Computed values

compound	symmetry	functional	result
potassium mercury tin telluride K2HgSnTe4	I-42m	r²SCAN+rVV10	ΔHf -0.7 eV/atom
intermetallic Ba3Pd6Pb5	Immm	DFT (PBEsol)	ΔHf -0.5 eV/atom
chalcopyrite CuBSe2	I-42d	DD-RSH-CAM with spin-orbit coupling	calculated bandgap 2.6 eV
defect chalcopyrite CdGa2Te4	I-4	DFT (r2SCAN)	r2SCAN Boltzmann-transport lattice thermal conductivity κl along the best-conducting direction at 300 K 4.03 W/mK